## SiH3CH3* → CH3* + SiH3* on tetragonal MoSi2(112) (Si-terminated) with 12.1 O/nm² preadsorbed, periodic surface cell of 1.24 square nanometres
harmonic transition-state theory on optB88-vdW//rev-vdW-DF2 results
remark: the same calculation in rev-vdW-DF2 missed its lab check on clean surfaces' barriers; the surface itself rearranges; the layer rearranges into a higher form than its reference, and a lower one may exist; the layer has a lower arrangement that the search missed; may include a further rebuilding of the surface; only an estimate, as no saddle converged
base-10 logarithm of the per-site reverse rate constant in s⁻¹ at 300 °C and unit coverages: -4.3

## β-Si3N4(0001) with a mixed termination of 6.0 NH2 nm⁻² and 6.0 NH nm⁻², etch step (*N)2(*NH)SiF + HF(g) → (*N)2SiF2···*NH2 (HF adding across the Si-N back bond (to *NH); biaxially strained by +2%), lateral cell size: 1.56 nm²
transition-state theory on HSE06-D3(BJ)//r2SCAN+rVV10 with a CCSD(T) cluster correction results
remark: r2SCAN+rVV10 missed its lab check on barriers; a higher saddle may lie on the way
log10 of the rate constant in s⁻¹ for reaction from the adsorbed state at 25 °C: -13.8
log10 of the rate constant in s⁻¹ for reaction from the adsorbed state at 250 °C: -2.5
log10 of the rate constant in s⁻¹ for reaction from the adsorbed state at 600 °C: 3.4